First-principles data

When tin sesquiselenide (Sn2Se3) in Pnma is calculated with LDA (remark: doubtful: the gap is so narrow that the bands may be inverted), the conduction-band effective mass is 0.65 mₑ.
When Mg5SSe4 in Immm is calculated with r²SCAN+D3(BJ) (remark: doubtful), the conduction-band effective mass is 0.31 mₑ.